compound; space group; experimental value; functional; remark; Pugh's ductility index (B/G); vl [km/s]; shear wave velocity [km/s]; Debye sound velocity vD [km/s]; Debye temperature θD [K]; minimum lattice thermal conductivity [W/mK]
Ba4BiO6; No. 167; -; r2SCAN meta-GGA; -; 2.28; 4.26; 2.24; 2.50; 279; 0.68
NbPd9Au2; No. 123; -; r2SCAN meta-GGA; metallic, and in good metals electrons carry most of the heat; 3.32; 4.47; 2.07; 2.33; 279; 0.77
Hf4FeCu3; No. 47; -; r2SCAN meta-GGA; metallic, and in good metals electrons carry most of the heat; 3.00; 4.05; 1.95; 2.19; 256; 0.68
Ta4InC3; No. 194; -; r2SCAN meta-GGA; metallic, and in good metals electrons carry most of the heat; 1.66; 5.63; 3.25; 3.61; 454; 1.2
rhombohedral NaNbO3; No. 161; -; r2SCAN meta-GGA; -; 2.25; 6.45; 3.40; 3.81; 495; 1.4
Mg2InSbO6; R3; -; r2SCAN meta-GGA; -; 1.90; 7.09; 3.94; 4.39; 584; 1.7
Sr2NiPdIn4; No. 38; -; r2SCAN meta-GGA; metallic, and in good metals electrons carry most of the heat; 1.87; 3.59; 2.01; 2.24; 230; 0.51
SrSn4Se8; No. 166; -; r2SCAN+rVV10; metallic, and in good metals electrons carry most of the heat; 1.69; 3.11; 1.79; 1.98; 189; 0.38
BeO; No. 216; "BeO (P63mc): longitudinal speed of sound = 12.16 km/s (298 K), Debye temperature = 1173 K (approximate); BeO (wurtzite, P63mc): transverse speed of sound = 7.279 km/s (298 K, Hill average of single-crystal elastic constants, ultrasonic pulse)"; r2SCAN meta-GGA; -; 1.36; 12.1; 7.39; 8.16; 1280; 4.2
BiZn2ScO6; No. 146; -; r2SCAN meta-GGA; -; 2.42; 6.15; 3.18; 3.56; 467; 1.4
Pd5Cu2In; No. 139; -; r2SCAN meta-GGA; metallic, and in good metals electrons carry most of the heat; 3.58; 4.55; 2.05; 2.32; 281; 0.80
Cu3ZrSe4; P-43m; -; r2SCAN meta-GGA; metallic, and in good metals electrons carry most of the heat; 2.01; 3.19; 1.74; 1.94; 203; 0.46